First-principles data

| Formula | Space group | System | Theory | Result |
|---|---|---|---|---|
| CoPd2 | Immm | biaxial ε_∥ = +2.25%, (001) plane | r2SCAN meta-GGA | average DOS within approximately ±0.2 eV of the Fermi level 0.612 states/eV per atom; average electron speed at the Fermi level 4.938 10⁵ m/s; spin polarization near E_F -59.16 %; highest spin moment of any atom 2.270 μB; E_strained − E_unstrained 11.59 meV per atom; direction-averaged in-plane stress σ_ip (positive for tension) 5.870 GPa |
| PbCu2O3 | Cmmm | in the CaCu2O3 lattice | r2SCAN meta-GGA | avg. NN distance r_NN 1.962 Å; mean bond length between the Pb site and its 8 nearest neighbours 2.531 Å |